A Pt$_{Ga}$ center in cubic GaAs (in its lowest form at each charge) was studied in r²SCAN (remark: the spin is unsure), where its ε(0/-) − E$_{v}$ equals 0.59 eV, its d(E$_{T}$ − E$_{V}$)/dp, 0/-1 level equals -1 meV/GPa and its d[E$_{C}$ − ε(0/-1)]/dP equals 111 meV/GPa. Within r²SCAN+rVV10, polar Pca2₁ HfO$_{2}$ containing Nd on 6.25% of cation sites together with compensating O-site vacancies on 1.56% of O sites (clamped to the polar phase's (001) plane at 0% biaxial strain, in its own lowest orientation, one quasi-random Hf30Nd2O63 cell) is found to have an average Bader charge per Nd atom of 2.20 e, an average Bader charge per Hf atom of 2.73 e and an average Bader charge per O atom of -1.37 e.